formula; symmetry; functional; remark; highest phonon wavenumber at q = 0 (without LO–TO splitting) [1/cm]
BaCu2S2; I41/amd; r2SCAN; without LO-TO splitting; 394